Computed values

Formula	Symmetry	Case	Functional	Remark	Top optical phonon [cm-1]
tetragonal AlCu<sub>2</sub>Ta	P4/mmm	in the unit cell of TaRh<sub>2</sub>Al	HSE06 hybrid DFT	without LO-TO splitting	270
SnB2O3H2	P31m	-	r2SCAN+rVV10	without LO-TO splitting	2291
tetragonal Mo<sub>7</sub>Ti	P4/mmm	-	r2SCAN meta-GGA	without LO-TO splitting	300
tetragonal MgSrAsBr	P4/nmm	-	r2SCAN meta-GGA	without LO-TO splitting	276
Mg2ScPb	P4/mmm	-	rVV10	without LO-TO splitting	243
orthorhombic Al<sub>2</sub>PAs	Pmn2<sub>1</sub>	-	r2SCAN meta-GGA	without LO-TO splitting	433
trigonal Ti<sub>2</sub>TaSiC<sub>4</sub>	P3m1	-	HSEsol	without LO-TO splitting	785
rhombohedral Cu<sub>5</sub>Ge	R32	(0001)-plane biaxial strain: +2.4%	r2SCAN meta-GGA	without LO-TO splitting	245
Sn4ZrS9Te	P3m1	-	r2SCAN+D3(BJ)	without LO-TO splitting	355
tetragonal Al<sub>4</sub>Ni<sub>3</sub>Fe	P4/mmm	-	EAM (force field)	without LO-TO splitting	282
hexagonal Mg<sub>3</sub>N<sub>2</sub>	P6<sub>3</sub>/mmc	(0001)-plane biaxial strain: -2.25%	HSE06 hybrid DFT	without LO-TO splitting	709
tetragonal Ga<sub>2</sub>SiTe	I-42d	-2% uniaxial strain parallel to [001]	r2SCAN meta-GGA	without LO-TO splitting	408
monoclinic Sn<sub>3</sub>ZnPb<sub>2</sub>Se<sub>6</sub>	C2/m	in the unit cell of Pb<sub>2</sub>CdSn<sub>3</sub>Se<sub>6</sub>	MACE-MPA-0 (machine-learned potential)	without LO-TO splitting	241
tetragonal Zn<sub>4</sub>MgSSe<sub>4</sub>	I-4m2	+2% uniaxial strain parallel to [001]	r2SCAN meta-GGA	without LO-TO splitting	348
cubic In<sub>5</sub>Mg<sub>3</sub>Pt<sub>4</sub>	P-43m	-	DFT (PBEsol)	without LO-TO splitting	240
monoclinic Au<sub>3</sub>Li<sub>2</sub>CsBr<sub>6</sub>	C2/m	-	r2SCAN meta-GGA	without LO-TO splitting	262
Sr2LaFeO6	Fm-3m	-	vdW-DF2	not the ground state; without LO-TO splitting	707
trigonal HgSnS<sub>2</sub>	P-3m1	-	DFT (PBEsol)	without LO-TO splitting	340
rhombohedral ZrLa<sub>2</sub>MgO<sub>6</sub>	R3	-	r2SCAN meta-GGA	doubtful; without LO-TO splitting	704
Ba2Pd	I4/mmm	-	MACE-MPA-0 (machine-learned potential)	without LO-TO splitting	98
tetragonal Sn<sub>2</sub>YLa	P4/mmm	-	DFT (PBEsol)	without LO-TO splitting	148
rhombohedral Zn<sub>3</sub>Hg<sub>2</sub>S<sub>2</sub>Te<sub>3</sub>	R3m	(10-10)-plane biaxial strain: -1%	DFT (PBEsol)	without LO-TO splitting	318
rhombohedral Sn<sub>2</sub>ZrSe<sub>6</sub>	R-3	-	r2SCAN+D3(BJ)	without LO-TO splitting	249
monoclinic GaAlLu<sub>2</sub>N<sub>4</sub>	C2/m	-	PET-MAD-S 1.6 (machine-learned potential)	without LO-TO splitting	673
Y2Ag2Te	P-6m2	on the lattice of Y2Cu2Te	MACE-MPA-0 (machine-learned potential)	without LO-TO splitting	295
rhombohedral BSiPN<sub>4</sub>	R3	(10-10)-plane biaxial strain: +1.5%	r2SCAN meta-GGA	without LO-TO splitting	1334
hexagonal Mo<sub>2</sub>WSe<sub>2</sub>Te<sub>4</sub>	P-6m2	(0001)-plane biaxial strain: -4.5%	rVV10	without LO-TO splitting	288
hexagonal Ga<sub>2</sub>Ag<sub>3</sub>Sr	P6/mmm	-	HSE06 hybrid DFT	without LO-TO splitting	179
AgCu2AsTe4	I-42m	+1.6% biaxial strain in the (001) plane, other dimensions held	DFT (PBEsol)	without LO-TO splitting	183
orthorhombic TaLu<sub>3</sub>O<sub>7</sub>	C222<sub>1</sub>	in the unit cell of La<sub>3</sub>TaO<sub>7</sub>	SevenNet-l3i5 (machine-learned potential)	without LO-TO splitting	778
hexagonal CaHOBr	P6<sub>3</sub>mc	in the unit cell of SrHOBr	HSE06 hybrid DFT	without LO-TO splitting	3785
tetragonal Pt<sub>3</sub>YP	P4mm	(001)-plane biaxial strain: -3%	PET-MAD-S 1.6 (machine-learned potential)	without LO-TO splitting	433